[r2SCAN ΔSCF] amorphous InGaZnO4 of low density (5.24 g/cm³), Ga atom (with a share of the trapped electrons; neighbours O at 1.84, 1.86 and 2.02 Å; nearest metal In at 2.64 Å; 1.48 Å from the defect) at an O vacancy (charge 0; the missing O was bonded to 1 In, 1 Ga and 2 Zn; nearest metals Ga at 1.5 Å, In at 1.9 Å, Zn at 2.4 Å, Zn at 2.5 Å and Zn at 3.6 Å) (remark: not checked against measurements; a learned potential made the glass): core-level Ga 2p binding-energy shift (relative to its element's mean in the defect-free film) = 0.16 eV